With r2SCAN, we obtain for YCo₂In (#51) (remark: has imaginary modes) a most negative vibrational frequency of the lattice of -78 cm^-1 and a max. phonon frequency of 273 cm^-1. Calculations on Bi₆GeSe₁₀ (#166) with r2SCAN+rVV10 (remark: has imaginary modes) yield a most negative vibrational frequency of the lattice of -28 cm^-1 and a max. phonon frequency of 185 cm^-1.